{"formula": "clean W(110)", "case": "MoOF4 adsorbed on a full inhibitor layer of butanethiol (bound by BuSH → C4H9S* + ½ H2; 6.1 per nm²), surface cell area 1.48 nm²", "xc": "transition-state theory on r2SCAN+rVV10", "remark": "not checked against measurements; the adsorbed precursor is ionized, so this holds only at about one per cell; with estimated vibrations", "E_a(molecular desorption, 400 °C) in the Arrhenius rate law [eV]": 1.13, "log10 of the attempt frequency for molecular desorption in s⁻¹ at 400 °C": 15.9, "log10(k_des/s⁻¹) for molecular desorption at 250 °C": 5.0, "log10(k_des/s⁻¹) for molecular desorption at 400 °C": 7.4, "log10(k_des/s⁻¹) for molecular desorption at 550 °C": 9.0}
{"formula": "amorphous HfO2 surface with an OH density of 6.7 nm⁻²", "case": "(cyclopentadienyl)tris(dimethylamido)hafnium adsorbed on a full inhibitor layer of octylphosphonic acid (bound by OctPO3H2 + OH* → PC8H17O3* + H* + H2O; 5.0 per nm²), surface cell area 1.19 nm²", "xc": "r2SCAN+rVV10", "remark": "one patch of a glass that a learned potential made; the reference layer relaxed to a lower form", "closest-contact distance r_min from adsorbate H to inhibitor H [Å]": 2.27, "Δz of the precursor's Hf from the undisturbed layer's top heavy atom, positive above it [Å]": 2.4, "net Bader charge of the adsorbed molecule [e]": 0.02}
{"formula": "amorphous Si3N4 with 4.3 NH2 and 4.3 NH per nm²", "case": "reaction N-H* + Mn(iPr-amd)2 → N-Mn(iPr-amd)* + HiPr-amd (Mn(iPr-amd)2 = bis(N,N'-diisopropylacetamidinato)manganese), 2.33 nm² cell, gas at 10 Pa", "xc": "transition-state theory on HSE06-D3(BJ)//r2SCAN+rVV10", "remark": "not checked against measurements; its edge-sharing tetrahedra may be unusually reactive; one patch of a glass that a learned potential made; the slab has a lower form", "Arrhenius activation energy for desorption of the gaseous product at 250 °C [eV]": 1.26, "log10 of the first-order rate constant for desorption of the gaseous product in s⁻¹ at 250 °C": 7.7}
{"formula": "clean Ru(0001)", "case": "reaction Ru(EtCp)2 → C14H17Ru* + H* (by C-H scission; Ru(EtCp)2 = bis(ethylcyclopentadienyl)ruthenium) at a full inhibitor layer of (3-aminopropyl)triethoxysilane (bound by APTES → SiC9H22NO3* + ½ H2; 1.3 per nm²), 1.57 nm² supercell, gas pressure 10 Pa", "xc": "transition-state theory on optB88-vdW//r2SCAN+rVV10", "remark": "not checked against measurements; assumes that the H is carried off; the inhibitors move aside, over an unknown barrier; with estimated vibrations", "log10 of the net rate per site in s⁻¹ at 150 °C, ignoring competing reactions": 3.5, "log10 of the net rate per site in s⁻¹ at 250 °C, ignoring competing reactions": 2.6, "log10 of the net rate per site in s⁻¹ at 350 °C, ignoring competing reactions": 2.0}
{"formula": "α-cristobalite SiO2(101) slab with 4.9 Si-H terminations per nm² of surface", "case": "reaction HfCp(NMe2)3 → Hf(C5H5)(NMe2)2* + NMe2* (opening one of the surface's Si-O bonds; HfCp(NMe2)3 = (cyclopentadienyl)tris(dimethylamido)hafnium), 1.63 nm² supercell, gas pressure 10 Pa", "xc": "transition-state theory on ωB97M-V//r2SCAN+rVV10", "remark": "r2SCAN+rVV10 missed its lab check on sticking probabilities; a lower path may exist; with estimated vibrations", "log10 of the net rate per site in s⁻¹ at 150 °C, ignoring competing reactions": -27.9, "log10 of the net rate per site in s⁻¹ at 250 °C, ignoring competing reactions": -23.4, "log10 of the net rate per site in s⁻¹ at 350 °C, ignoring competing reactions": -20.4, "log10 of the net rate per site in s⁻¹ at 450 °C, ignoring competing reactions": -18.1}
{"formula": "TiN (100), bare", "case": "reaction [C5H8N]* + Ru(tmm)(CO)3 → [C5H8N]Ru(tmm)(CO)2* + CO (Ru(tmm)(CO)3 = tricarbonyl(trimethylenemethane)ruthenium) at a full inhibitor layer of pentanenitrile (bound by BuCN → C5H8N* + ½ H2; 2.8 per nm²), 1.78 nm² supercell, gas pressure 10 Pa", "xc": "transition-state theory on rev-vdW-DF2//r2SCAN+rVV10", "remark": "not checked against measurements; its electronic state is in doubt; with estimated vibrations", "activation energy of the reaction from the adsorbed state, from the local Arrhenius slope at 250 °C [eV]": 1.90, "log10 of the surface reaction rate constant relative to the adsorbed state, k in s⁻¹, T = 250 °C": -5.2}
{"formula": "clean Mo(110)", "case": "reaction Al(iBu)3 → Al(iBu)2* + iBu* (Al(iBu)3 = triisobutylaluminium) at a full inhibitor layer of butanethiol (bound by BuSH → C4H9S* + ½ H2; 5.9 per nm²), less one molecule per cell,, 1.54 nm² supercell, gas pressure 10 Pa", "xc": "transition-state theory on optB88-vdW//r2SCAN+rVV10", "remark": "not checked against measurements; a surface atom is drawn up, over an unknown barrier; from a constrained structure, not a true saddle; with estimated vibrations", "log10 of the surface reaction rate constant relative to the adsorbed state, k in s⁻¹, T = 250 °C": -44.5}
{"formula": "clean Co(0001)", "case": "reaction RuCpEt(CO)2 → Ru(C5H5)(CO)2* + Et* (RuCpEt(CO)2 = dicarbonyl(cyclopentadienyl)(ethyl)ruthenium), surface cell area 0.84 nm²", "xc": "RPBE//r2SCAN+rVV10", "remark": "r2SCAN+rVV10 missed its lab check on barriers; a lower path may exist; a structure isn't fully relaxed", "ΔE‡ (from the adsorbed state) [eV]": 0.68, "ΔE‡ relative to the separated reactants [eV]": 1.11}
{"formula": "amorphous WO3 with 4.1 × 10¹⁴ OH/cm² (model of W native oxide)", "case": "reaction O-H* + MoCl5 → O-MoCl4* + HCl at a full inhibitor layer of ethanol (bound by EtOH + OH* → C2H5O* + H2O; 3.4 per nm²), less one molecule per cell,, 1.46 nm² supercell, gas pressure 10 Pa", "xc": "transition-state theory on rev-vdW-DF2//r2SCAN+rVV10", "remark": "not checked against measurements; a lower path may exist; from a constrained structure, not a true saddle; one patch of a glass that a learned potential made; the products lie above the transition state; with estimated vibrations", "log10 of the net rate per site in s⁻¹ at 250 °C, ignoring competing reactions": -4.9, "log10 of the net rate per site in s⁻¹ at 400 °C, ignoring competing reactions": -3.4, "log10 of the net rate per site in s⁻¹ at 550 °C, ignoring competing reactions": -2.5}
{"formula": "clean Rh(111)", "case": "bis(ethylcyclopentadienyl)ruthenium adsorbed on a full inhibitor layer of (dimethylamino)trimethylsilane (bound by SiMe3(NMe2) → SiC5H14N* + ½ H2; 2.0 per nm²), 0.99 nm² supercell, gas pressure 10 Pa", "xc": "transition-state theory on rev-vdW-DF2//r2SCAN+rVV10", "remark": "not checked against measurements; crowded by its periodic images; its electronic state is in doubt; r2SCAN+rVV10's magnetism here may be an artefact; with estimated vibrations", "log₁₀ of the equilibrium fractional surface coverage of the undissociated molecule at 250 °C, reactions excluded": -6.0}
{"formula": "Si(100)-(2×1) with H-Si-Si-H surface dimers (one H per dimer atom)", "case": "reaction MoO2(acac)2 → MoC10H14O5* + O* (MoO2(acac)2 = bis(acetylacetonato)dioxomolybdenum), surface cell area 2.36 nm²", "xc": "HSE06-D3(BJ)//r2SCAN+rVV10", "remark": "not checked against measurements; other bonds change too", "E(adsorbed products) − E(separated reactants) [eV]": -2.10}
{"formula": "NiAl (110), bare", "case": "reaction [C4H9S]* + MoO2Cl2 → Cl* + [C4H9S]MoO2Cl at a full inhibitor layer of butanethiol (bound by BuSH → C4H9S* + ½ H2; 6.5 per nm²), 0.92 nm² supercell, gas pressure 10 Pa", "xc": "transition-state theory on rev-vdW-DF2//r2SCAN+rVV10", "remark": "not checked against measurements; a lower path may exist; an inhibitor lifts off the surface, over an unknown barrier; from a constrained structure, not a true saddle; includes a rearrangement of the surface; the top may be a constrained point on the way into the layer; with estimated vibrations", "log10 of the net rate per site in s⁻¹ at 250 °C, ignoring competing reactions": -12.1, "log10 of the net rate per site in s⁻¹ at 400 °C, ignoring competing reactions": -9.7, "log10 of the net rate per site in s⁻¹ at 550 °C, ignoring competing reactions": -8.1}